When a Si atom (bonded to 4 O at 1.58 to 1.75 Å; 2.3 Å from the defect's centre; 2.5 Å into the amorphous SiO2 from the interface) at interstitial H (charge +1; 1.2 Å into the amorphous SiO2 from the interface) in a stack of SiO2 layer on the (111) surface of silicon is calculated with HSE06 ΔSCF (remark: atoms' shifts narrowly missed their lab check; one small model of the interface; a lower structure may be missing; the frozen core made Si's shifts 12% too large in test molecules), the defect-induced shift in the Si 2p binding energy of the same atom is 1.52 eV.
We ran PBEsol ΔSCF on r2SCAN geometries on interstitial C next to interstitial O in diamond cubic Si (Fd-3m) (charge 0, atom: Si with 1 C at 1.76 Å, 1 O at 1.86 Å and 3 Si at 2.31 to 2.54 Å, 1.8 Å from the defect) (remark: such values missed their lab check; one k-point can split like atoms by about 0.3 eV; the frozen core may make Si's shifts 10 to 20% too large) and found that its Si 2p core-level binding energy shift from the defect-free crystal is 0.79 eV.